Simulation summary

Formula; Symmetry; Functional; Net moment [μB per atom]
CrCo5Pt6; Immm; r2SCAN; 0.73
Rb3CaMn2F9; P-3m1; r²SCAN+U; 0.00